First-principles data

intermetallic Fe3Co2Ni5 in P3m1, No. 156, Zn replacing Co (ZnCo) (next to 6 Co and 6 Ni), 25% Zn substitution by AM05 => average DOS within approximately ±0.4 eV of the Fermi level 1.276 states/eV per atom, spin polarisation near the Fermi level -30.44 %, M_tot per cell 24.41 Bohr magnetons, max. atomic spin moment ms 2.367 Bohr magnetons
Ca2In7La4SnSr2 in R-3m, No. 166, two solute atoms far from each other by GGA-PBEsol => average DOS within approximately ±0.4 eV of the Fermi level 0.671 states/eV per atom, energy of the pair relative to the two isolated defects -0.035 eV
Y3LuSi4 in Cm by r²SCAN+SOC => average DOS within approximately ±0.4 eV of the Fermi level 0.475 states/eV per atom, mixing energy relative to YSi and LuSi in the Cmcm structure 7.822 meV per atom
intermetallic Zr3NbCu2 in P4/mmm, No. 123, Sc replacing Nb (ScNb), 1 out of 4 by r²SCAN => average DOS within approximately ±0.4 eV of the Fermi level 1.038 states/eV per atom